First-principles data

[r2SCAN] LaAlO3 (C2/m): density = 3.78 g/cm³, cohesive energy = 6.59 eV/atom; vs observed: LaAlO3 (pseudocubic perovskite, R-3c): density 6.51 g/cm³ (single crystal, 298 K)
[r2SCAN] BeSc2SiN4 (P2_1): density = 3.57 g/cm³, energy above competing phases = 175 meV/atom, cohesive energy = 6.07 eV/atom
[r2SCAN] MnNb2N3 (C2/m): density = 7.39 g/cm³, energy above competing phases = 102 meV/atom, cohesive energy = 6.07 eV/atom, states at Fermi level = 0.07 per eV per atom
[r²SCAN+rVV10] NiTi2Te5 (P-3m1): density = 6.62 g/cm³, energy above competing phases = 65 meV/atom, cohesive energy = 4.02 eV/atom, states at Fermi level = 0.56 per eV per atom
[r2SCAN] Fe2RhGe (F-43m): density = 9.39 g/cm³, energy above competing phases = 62 meV/atom, cohesive energy = 4.88 eV/atom, states at Fermi level = 0.56 per eV per atom
[r²SCAN+U] Sc3WO6 (R-3): density = 5.84 g/cm³, energy above competing phases = 108 meV/atom
[r2SCAN] TaZn (P6_3/mmc): density = 12.43 g/cm³, energy above competing phases = 320 meV/atom, cohesive energy = 4.54 eV/atom, states at Fermi level = 0.88 per eV per atom
[r2SCAN] BaCu4O5 (C2/m): density = 5.45 g/cm³, energy above competing phases = 42 meV/atom, cohesive energy = 4.35 eV/atom
[r²SCAN+rVV10] BiScIrO6 (P2_12_12): density = 7.87 g/cm³, energy above competing phases = 8 meV/atom, cohesive energy = 5.31 eV/atom, states at Fermi level = 0.05 per eV per atom
[r²SCAN+rVV10] AgBi3 (Im-3m): density = 10.24 g/cm³, energy above competing phases = 233 meV/atom, cohesive energy = 2.47 eV/atom, states at Fermi level = 0.49 per eV per atom
[r2SCAN] VPd2Ge3 (Pnma), spin-paired calculation: density = 8.52 g/cm³, cohesive energy = 4.39 eV/atom, states at Fermi level = 0.253 per eV per atom
[r2SCAN] Mn7Ir2Ga (I4_1/amd): density = 9.87 g/cm³, energy above competing phases = 41 meV/atom, cohesive energy = 4.27 eV/atom, states at Fermi level = 0.52 per eV per atom